First-principles data

## HfBr$_{2}$ (hafnium(II) bromide) (P6$_{3}$/mmc, No. 194), carriers: holes
PBEsol, with HSE06's band energies results
relative contribution of acoustic modes to the resistivity of holes, to the nearest 5%: 15 %
valence-band DOS mass m*$_{DOS}$ based on HSE06 band energies: 0.92 mₑ

## K$_{2}$BiNi$_{3}$O$_{8}$ (P2$_{1}$/c, No. 14)
r²SCAN+U results
bulk modulus B: 72 GPa